Computed values

According to DFT-r2SCAN, Sr₂Ca₂AsBiO (space group I4mm, no. 107) (-1.5% biaxial strain in the (110) plane) has a median optical transition energy of 4.181 eV, a strain energy per atom of 4.742 meV/atom and an average in-plane stress (σ_xx + σ_yy)/2 (tensile > 0) of -1.846 GPa.

According to DFT-r2SCAN, PuRu₂ (space group P6₃/mmc, no. 194) (remark: doubtful) has a total magnetic moment per atom of 1.23 μB/atom.

At the DFT-HSE06 level, CaNiO2 (space group P4/mmm) shows a hole effective mass (harmonic mean over directions) of 1.243 m₀ and a largest local magnetic moment (spin contribution) of 1.726 Bohr magnetons.

According to DD-RSH-CAM, C₄H₈N₁₀O₈ (space group P1̄, no. 2) (at 2 GPa) has a computed VBM–CBM gap of 5.31 eV.